A neutral N-on-C antisite (site 2 of 2) in Hf4C3N (R-3m) (32-atom cell, from the pure elements) was studied in revPBE+D3(BJ), where its E<sub>form</sub> equals -1.80 eV. A Pb<sub>Al</sub> center in L21 NbRu<sub>2</sub>Al (sublattice concentration 1/8) was studied in SCAN, where its density of states N(E) averaged over approximately E<sub>F</sub> ± 0.4 eV equals 0.402 states/eV per atom. An ultrathin sheet of ordered In<sub>0.5</sub>Ga<sub>0.5</sub>Se (P3m1) (2 monolayers) was studied in r2SCAN+D3(BJ), where its directional harmonic mean hole mass ⟨1/m<sub>h</sub>*⟩⁻¹ equals 1.915 m₀. Within GGA-PBEsol, the (1 0 0) surface of ordered Mg<sub>0.25</sub>Zn<sub>0.75</sub>O (Imm2) (film thickness 5.2 Å) is found to have an average nearest-neighbor distance of 1.934 Å, a film thickness t from the outermost nuclear positions of 3.526 Å and a smallest interatomic separation of 1.882 Å. Within r²SCAN, the (10-10) surface of hexagonal NiS (film thickness 14.9 Å) is found to have a density of states N(E) averaged over approximately E<sub>F</sub> ± 0.2 eV of 0.679 states/eV per atom. Cd substituting for Cu in CaCuP (P63/mmc) (25% Cd) was studied in rSCAN, where its density of states N(E) averaged over approximately E<sub>F</sub> ± 0.4 eV equals 0.204 states/eV per atom. The (11-20) surface of ordered Cd<sub>0.5</sub>Mg<sub>0.5</sub>S<sub>0.5</sub>Se<sub>0.5</sub> (R3m) (film thickness 8.4 Å) was studied in LAK, where its VBM depth below vacuum equals 6.57 eV. Ti3Ta3Al2C4 (P3m1) was studied in GGA-PBEsol, where its E<sub>form</sub> equals -0.78 eV atom⁻¹.